crystal & symmetry & case & method & remark & result \\
\hline
Al(CH3)2Cl adsorbed on Al/Cu-terminated θ-CuAl2(101) & - & - & rev-vdW-DF2 & - & zero-point energy change on adsorption 0.01 eV; net Bader charge on the adsorbate -0.21 e; work function change on adsorption (one adsorbate per 1.41 nm²) 0.09 eV; highest harmonic wavenumber of the adsorbate 2996 cm-1 \\
first-order saddle point on the gas-phase protolysis pathway from GaF3 + CH3SH to Ga(CH3S)F2 + HF & - & singlet reaction channel & ωB97X-D3(BJ) & - & magnitude of the imaginary frequency 813 cm-1; total Hirshfeld charge on the first reactant's atoms -0.20 e \\
ZrB2 & P6/mmm & Y on Zr's site, rich limits set by the pure elements or spontaneous vacancies, ignoring other compounds & RPBE on r²SCAN geometries & not checked against measurements; may not be converged with the cell's size & solution energy (Zr-rich, Y from bulk Y) 1.22 eV; solution energy (B-rich, Y from bulk Y) -1.77 eV \\
amorphous 10:1:1 indium-gallium-zinc oxide & - & O atom (bonded to 3 In and 1 Zn; 2.60 Å from the defect) at interstitial H (charge +1; as a hydroxyl; nearest metals In at 2.7 Å, In at 2.7 Å, In at 2.9 Å, Zn at 3.1 Å and In at 3.1 Å) & HSE06 on r²SCAN geometries & such values missed their lab check; a learned potential made the glass; the sign means little, as η is near 1 & quadrupole coupling C_Q of ¹⁷O -2.15 MHz \\